Simulation summary

bcc tungsten was studied in vdW-DF-cx, where its density of states within about 0.2 eV of the Fermi level equals 0.450 states/eV per atom and its mean Fermi velocity equals 8.253 10⁵ m/s.
rhombohedral ordered CdSe0.5Te0.5 in R-3m (on the lattice of Sn2SeTe) was studied in BLYP, where its density of states within about 0.2 eV of the Fermi level equals 0.438 states/eV per atom and its mean Fermi velocity equals 3.208 10⁵ m/s.
hexagonal LaFe5 in P6/mmm was studied in DFT (LDA), where its density of states within about 0.2 eV of the Fermi level equals 1.188 states/eV per atom, its spin polarisation near the Fermi level equals -36.04 % and its largest spin moment on one atom equals 2.308 μB.
Within WC, monoclinic Ag2Cu3InSn2 in Pm (at 3 GPa) is found to have a density of states within about 0.2 eV of the Fermi level of 0.337 states/eV per atom.